First-principles data

| Crystal | Space group | Theory | DOS(EF) [per eV per atom] |
|---|---|---|---|
| CaRu2CP | Cmcm | r²SCAN | 0.41 |
| Ba2Pd6AlP | R-3m | r²SCAN | 0.10 |